First-principles data

crystal, space group, functional, result
Sr2Eu(PO4)2, "R-3m, #166", r²SCAN, V/N 13 A^3/atom
K3AgGe4, "Pmmn, #59", r2SCAN with spin–orbit coupling, VB spin splitting 0.00 meV; spin-splitting coefficient αVB 0.00 eV Å; conduction-electron spin splitting 0.00 meV; spin-splitting parameter α of the conduction band 0.00 eV Å
CuAl7, Fm-3m, r²SCAN, unscreened Drude ħω_p 8.19 eV; ħω of the lowest plasmon 16.14 eV; localised surface plasmon Q factor (−ε1/ε2) for 633 nm light 1.1; solar absorptance at zero transmittance 13 %; daylight transmission at 10 nm thickness 9 %; average interband ε₂ between 800 and 2500 nm 107
Cs2KPdF6, "I4/mmm, #139", r²SCAN, V/N 19 A^3/atom